| compound | case | method | remark | ΔΦ [eV] |
|---|---|---|---|---|
| unmodified gold (111) | ordered monolayer of the sulfonic acid C10H5F17O3S (R-SO3H → RSO3* + ½ H2, R = 1H,1H,2H,2H-perfluorodecyl), surface density 2.75 molecules per nm², 1 in each cell | rev-vdW-DF2 | this kind of calculation missed its lab check; such changes were mostly too negative; without the herringbone reconstruction | 0.67 |